Compound  Space group  Functional  Result
Hf<sub>3</sub>Rb<sub>2</sub>OF<sub>12</sub>  R-3m  r2SCAN + SOC  energy separation of the spin-split valence bands 0.00 meV; valence-band spin-splitting coefficient α 0.00 eV Å; conduction-band spin splitting 0.00 meV; linear spin-splitting coefficient of the conduction band 0.00 eV Å
CoC<sub>4</sub>O<sub>4</sub>·4H<sub>2</sub>O  C2/c  hybrid DFT (HSE06)  largest sphere-integrated Co moment magnitude 2.65 Bohr magnetons